crystal & space group & system & theory & remark & result \\
\hline
Co3 Ni1 Ru1 & Imm2, no. 44 & - & r2SCAN & - & near-Fermi-level density of states (DOS, window half-width ≈ 0.4 eV) 1.094 states/eV per atom; largest on-site spin moment 1.957 μ_B \\
Nb10 Pb7 & P-31m, no. 162 & - & r2SCAN & - & near-Fermi-level density of states (DOS, window half-width ≈ 0.4 eV) 0.602 states/eV per atom; Hill shear modulus 43.02 GPa; VRH Young's modulus 114.3 GPa; elastic tensor component C$_{11}$ 181.3 GPa; elastic tensor component C$_{12}$ 102.0 GPa; elastic tensor component C$_{13}$ 79.83 GPa \\
Hg1 Pb1 Se6 Sn4 & P2/m, no. 10 & (010) biaxial strain, ε = +1% & HSE06 & - & near-Fermi-level density of states (DOS, window half-width ≈ 0.4 eV) 0.133 states/eV per atom \\
Co7AgCuSn3 & Imm2 & - & r2SCAN & - & near-Fermi-level density of states (DOS, window half-width ≈ 0.4 eV) 0.680 states/eV per atom; spin polarisation near the Fermi level -55.68 %; largest on-site spin moment 2.192 μ_B \\
Ag3 C6 Fe1 N6 & P-31m, no. 162 & - & mBEEF & - & near-Fermi-level density of states (DOS, window half-width ≈ 0.4 eV) 0.361 states/eV per atom; spin polarisation near the Fermi level -61.26 %; largest on-site spin moment 0.683 μ_B \\
Al1 Pd2 Sn1 & P2$_{1}$/c, no. 14 & ε_[001] = -1.6%, uniaxial & r2SCAN+D3(BJ)-ATM & - & near-Fermi-level density of states (DOS, window half-width ≈ 0.4 eV) 0.255 states/eV per atom; strain energy E$_{s}$ 1.546 meV per atom; axial stress under uniaxial loading (tensile positive) -1.728 GPa \\
Ge4 Si1 Sn7 & P3m1, no. 156 & - & optB88-vdW & - & near-Fermi-level density of states (DOS, window half-width ≈ 0.4 eV) 0.129 states/eV per atom \\
Fe4 N3 & I4/mmm, no. 139 & ferromagnetic (100) planes stacked antiferromagnetically & PBEsol & - & near-Fermi-level density of states (DOS, window half-width ≈ 0.4 eV) 1.103 states/eV per atom; largest on-site spin moment 1.826 μ_B; E − E$_{FM}$ (reference started ferromagnetic) 15.38 meV per Fe atom \\
VHfTaS6 & R-3 & R-3 order with 0% unlike pairs & rev-vdW-DF2 & - & near-Fermi-level density of states (DOS, window half-width ≈ 0.4 eV) 0.479 states/eV per atom; spin polarisation near the Fermi level 40.10 %; largest on-site spin moment 1.289 μ_B; configurational energy (R3 ordering taken as zero) 9.956 meV per atom \\
Hf1 Si3 Ti2 & P-1, no. 2 & - & HSE12s+SOC & - & near-Fermi-level density of states (DOS, window half-width ≈ 0.4 eV) 0.313 states/eV per atom \\
Cd6 Se5 Te1 & P-3m1, no. 164 & - & r2SCAN & - & near-Fermi-level density of states (DOS, window half-width ≈ 0.4 eV) 0.140 states/eV per atom \\
Ir2CoPdSi2 & P3m1 & - & PBEsol & - & near-Fermi-level density of states (DOS, window half-width ≈ 0.4 eV) 0.648 states/eV per atom; spin polarisation near the Fermi level -25.08 %; largest on-site spin moment 1.082 μ_B \\
Fe5Pd6Ge & Immm & - & PBEsol & - & near-Fermi-level density of states (DOS, window half-width ≈ 0.4 eV) 0.785 states/eV per atom; spin polarisation near the Fermi level -59.42 %; largest on-site spin moment 2.948 μ_B \\
Cu2 F8 Ni1 Sr1 & P2/m, no. 10 & - & SOGGA & not the ground state & near-Fermi-level density of states (DOS, window half-width ≈ 0.4 eV) 0.514 states/eV per atom; spin polarisation near the Fermi level -81.92 %; largest on-site spin moment 1.755 μ_B \\
Ru1 Si1 Zr1 & Pnma, no. 62 & - & vdW-DF-cx & - & near-Fermi-level density of states (DOS, window half-width ≈ 0.4 eV) 0.530 states/eV per atom \\
Co1 Fe1 Mn4 & P2$_{1}$/m, no. 11 & same cell size and shape as FeCoNi$_{4}$ & PBEsol & doubtful & near-Fermi-level density of states (DOS, window half-width ≈ 0.4 eV) 1.232 states/eV per atom; spin polarisation near the Fermi level 9.24 %; largest on-site spin moment 1.517 μ_B \\
ordered TaSnS$_{3}$Te$_{0.5}$Se$_{0.5}$ & Cm, no. 8 & - & r2SCAN & - & near-Fermi-level density of states (DOS, window half-width ≈ 0.4 eV) 0.283 states/eV per atom \\
TiNi2Si3 & I4/mmm & - & MS1 & - & near-Fermi-level density of states (DOS, window half-width ≈ 0.4 eV) 0.430 states/eV per atom \\
Mg4Hg2STe5 & P3m1 & - & LDA & - & near-Fermi-level density of states (DOS, window half-width ≈ 0.4 eV) 0.347 states/eV per atom \\
Ta4V6PbSi & P-3m1 & on the lattice of Ta4V6GeSi & r2SCAN & - & near-Fermi-level density of states (DOS, window half-width ≈ 0.4 eV) 0.962 states/eV per atom \\
Al3 Pt3 Ti2 & R-3m, no. 166 & - & AM05 & doubtful: the average over energy may be far from the value at the Fermi level itself, and can even change the other way & near-Fermi-level density of states (DOS, window half-width ≈ 0.4 eV) 0.646 states/eV per atom \\
Ag7 Au1 Ca2 P4 & Pm, no. 6 & (001) biaxial strain, ε = +1.2% & LDA & - & near-Fermi-level density of states (DOS, window half-width ≈ 0.4 eV) 0.179 states/eV per atom \\
Ge4 Hf1 Ni4 Zr2 & Immm, no. 71 & - & HISS & - & near-Fermi-level density of states (DOS, window half-width ≈ 0.4 eV) 0.275 states/eV per atom \\
Ag1 Co1 In1 Mg1 & P-42m, no. 111 & same cell size and shape as MgIrAgIn & PBEsol & doubtful & near-Fermi-level density of states (DOS, window half-width ≈ 0.4 eV) 0.672 states/eV per atom; spin polarisation near the Fermi level -2.02 %; largest on-site spin moment 1.249 μ_B \\
Mn2 S6 Ta1 & C2/m, no. 12 & ferromagnetic (010) planes stacked antiferromagnetically & r2SCAN+D3(BJ) & - & near-Fermi-level density of states (DOS, window half-width ≈ 0.4 eV) 0.366 states/eV per atom; largest on-site spin moment 3.256 μ_B; E − E$_{FM}$ (FM-initialized reference) -13.29 meV per Mn atom \\
Ni9 Sb1 Sn2 & P4/mmm, no. 123 & - & r2SCAN & - & near-Fermi-level density of states (DOS, window half-width ≈ 0.4 eV) 0.580 states/eV per atom \\
Nb3 S7 Te1 W1 & Pm, no. 6 & under 4.5 GPa pressure & SOGGA & - & near-Fermi-level density of states (DOS, window half-width ≈ 0.4 eV) 0.608 states/eV per atom \\
Mn8 Ta3 Ti1 W4 & Pm-3m, no. 221 & - & r2SCAN & - & near-Fermi-level density of states (DOS, window half-width ≈ 0.4 eV) 0.617 states/eV per atom \\
Pt3 Se6 Te2 Ti1 & P3m1, no. 156 & - & SCAN+rVV10 & - & near-Fermi-level density of states (DOS, window half-width ≈ 0.4 eV) 0.289 states/eV per atom; spin polarisation near the Fermi level 18.45 %; largest on-site spin moment 0.191 μ_B \\
LaFe2Si2N & Cmmm & - & r2SCAN-L & not the ground state & near-Fermi-level density of states (DOS, window half-width ≈ 0.4 eV) 0.731 states/eV per atom; largest on-site spin moment 1.424 μ_B \\
Al4 Co1 Ir1 Ni2 & Fmmm, no. 69 & - & r2SCAN & - & near-Fermi-level density of states (DOS, window half-width ≈ 0.4 eV) 0.471 states/eV per atom; configurational energy (Pmm2 ordering taken as zero) 3.629 meV per atom \\
Ni4 Pt3 & Immm, no. 71 & ferromagnetic (110) planes stacked antiferromagnetically & PBEsol & - & near-Fermi-level density of states (DOS, window half-width ≈ 0.4 eV) 1.887 states/eV per atom; largest on-site spin moment 0.000 μ_B; energy with respect to the ferromagnetically initialized state 32.35 meV per Ni atom \\